Simulation summary

1. monoclinic gallium oxide, Li dopant on a Ga site, charge -1, spin 1/2, on the Ga site with 4 O at a mean 1.84 Å, about Cs symmetry, nucleus: Ga with 4 O at 1.83 to 1.86 Å, 4.27 Å from the atom with the most spin: PBEsol on HSE06 geometries CQ(⁶⁹Ga) 14.8 MHz, Voronoi atomic spin population ρ -0.001 electrons
2. hexagonal gallium nitride, defect pair of a Fe dopant on a Ga site and a B dopant on a Ga site, charge 0, spin 5/2, about C1 symmetry, nucleus: Ga with 4 N at 1.95 to 1.96 Å, 3.21 Å from the atom with the most spin: HSE06 CQ(⁶⁹Ga) 3.56 MHz, nuclear quadrupole coupling asymmetry η 0.50, Voronoi atomic spin population ρ 0.008 electrons, PAW-sphere s spin population of the atom 0.002 electrons, p contribution to the site's PAW-sphere spin magnetisation 0.004 electrons, atomic d spin population ρd (PAW sphere) 0.003 electrons